Formula; Theory; Remark; Energy of reaction with all species adsorbed separately [eV]
the reaction CHNH2* → CNH2* + H* on Ru(0001); optB88-vdW//rev-vdW-DF2; not checked against measurements; -0.52
scission of a ring bond in cyclo[C(C)CHCHCHCHCH]*, yielding CHCHCHCHCHCC*, on Mo(110); r²SCAN+rVV10//rev-vdW-DF2; not checked against measurements; -0.42